Zn4Ni4Co4ZrHf3 [P-43m]
functional: HSE06
remark: doubtful: it includes the strain energy of another functional's geometry
mixing energy relative to ZrCoNiZn and HfCoNiZn in the F-43m structure: 0.210 meV/atom